r2SCAN and r2SCAN+rVV10 gives HgCuSI (No. 33) an optical dielectric constant of 7.51, an ε0 − ε∞ of 5.81, an index of refraction of 2.74, an optical birefringence of 0.296, a normal-incidence reflectivity from ε∞ of 0.217 and a high-frequency polarizability α∞ of 16.9 Å³ per formula unit. r2SCAN meta-GGA gives InY₃O₆ (No. 148) an optical dielectric constant of 3.80, an ε0 − ε∞ of 7.76, an index of refraction of 1.95, an optical birefringence of 0.020, a normal-incidence reflectivity from ε∞ of 0.104 and a high-frequency polarizability α∞ of 16.7 Å³ per formula unit.